Calculated properties

With PBEsol ΔSCF on r2SCAN+rVV10 geometries, we obtain for a surface Hf atom (bonded to 6 O, and to C of the adsorbate; 3.2 Å below the adsorbate-free surface's top heavy atom) beside intact adsorbed 1,3-dimethylimidazol-2-ylidene on OH-terminated amorphous HfO2 (6.7 OH nm⁻²) (0.84 nm⁻² coverage) (remark: its lab check passed, but had no case like this; one small patch, and a learned potential made the glass; less sure for a transition metal in a compound) a core-level Hf 4f7/2 binding-energy shift (relative to the substrate's own line) of 0.11 eV.

With r2SCAN ΔSCF on r2SCAN+rVV10 geometries, we obtain for a Hf atom (in C9H21HfO3; bonded to 3 O, and to 2 O of the surface) of the adsorbed product of the step O-H* + Hf(OiPr)4 → O-Hf(OiPr)3* + iPrOH on α-cristobalite SiO2(101) with 4.9 single silanols per nm² (coverage 0.61 per nm²) (remark: not checked against measurements; the product may have lower forms; less sure for a transition metal in a compound) a core-level Hf 4f7/2 binding-energy shift (relative to Hf bonded to 4 O in gaseous Hf(OiPr)4) of 0.72 eV, an initial-state part of the Hf 4f7/2 shift (relative to Hf bonded to 4 O in gaseous Hf(OiPr)4) of 1.28 eV and a final-state (screening) part of the Hf 4f7/2 shift (relative to Hf bonded to 4 O in gaseous Hf(OiPr)4) of -0.56 eV.